Computed values

Compound, Space group, Case, Functional, Remark, Result
La2PdP2, "P63/mmc, #194", at 1.5 gigapascals, HSE06, -, N(E) within ~0.2 eV of E_F 0.156 states/eV per atom
CaSb2RuO6, "R3, #146", "-4.5% [0001] uniaxial strain, lateral dimensions fixed", r2SCAN, -, N(E) within ~0.2 eV of E_F 0.243 states/eV per atom; degree of spin polarisation around E_F -99.74 %; maximum local spin moment 1.385 μB
tantalum nitride (TaN), "P63mc, #186", -, TPSS, -, N(E) within ~0.2 eV of E_F 0.186 states/eV per atom; total energy with respect to the WC structure type 479.2 meV/atom
La2Co2Ga, R-3m, -, LDA, -, N(E) within ~0.2 eV of E_F 1.275 states/eV per atom
TaNb2W4Ru, R-3m, -, GAM, -, N(E) within ~0.2 eV of E_F 0.588 states/eV per atom
AgCuBi, I4/mmm, +2.4% uniaxial strain along [100], PBEsol, -, N(E) within ~0.2 eV of E_F 0.446 states/eV per atom; E_strain 2.168 meV/atom; axial stress under uniaxial loading (tensile positive) 1.602 GPa
SnAu2SbBi2, "Cm, #8", -, AM05, -, N(E) within ~0.2 eV of E_F 0.323 states/eV per atom
In2GaP3, "Immm, #71", -, PBEsol, -, N(E) within ~0.2 eV of E_F 0.535 states/eV per atom
NbSn2S2Se4, "P3m1, #156", +2.4% biaxial strain parallel to (0001), MS2, -, N(E) within ~0.2 eV of E_F 0.577 states/eV per atom
Sc6O, "P-31m, #162", -3.6% biaxial strain parallel to (0001), PBEsol, -, N(E) within ~0.2 eV of E_F 1.511 states/eV per atom; E_strain 28.38 meV/atom; average in-plane stress (σ_xx + σ_yy)/2 (tensile > 0) -6.393 GPa
gamma′-TiCo3, -, under uniaxial strain of +1.5% in the [111] direction, r2SCAN, doubtful, N(E) within ~0.2 eV of E_F 0.838 states/eV per atom; mean Fermi velocity ⟨v_F⟩ 2.777 10⁵ m/s; degree of spin polarisation around E_F -92.30 %; maximum local spin moment 1.286 μB; E_strain 2.470 meV/atom; axial stress under uniaxial loading (tensile positive) 4.897 GPa
BaTaO3, "Pm-3m, #221", -, WC, -, N(E) within ~0.2 eV of E_F 0.236 states/eV per atom; Hill shear modulus 104.3 GPa; aggregate Young's modulus Y (VRH) 265.9 GPa; elastic stiffness coefficient c11 388.5 GPa; elastic stiffness coefficient c12 101.3 GPa; elastic stiffness coefficient c44 84.01 GPa